Calculated properties

cubic CoFeGaHf in F-43m, no. 216, Zn replacing Ga (ZnGa), 1 out of 8 / PET-MAD-S 1.6 (machine-learned potential) / substitution energy: 0.91 eV
Ti9In2GaN3 in P-3m1 / TASK / computed band gap: 0.00 eV
(100) orthorhombic GaTi3Zn2 surface in Cmmm, no. 65, 4.0 Å thick film / r2SCAN+SOC / work function: 3.90 eV
monoclinic S4Sb6Te5 in C2/m, no. 12, nanosheet, N = 2 layers / HISS+SOC / ionization energy: 5.60 eV